{"compound": "SnFeV", "space_group": "Cm", "method": "DFT-r2SCAN", "net spin moment [μ_B/atom]": 0.00}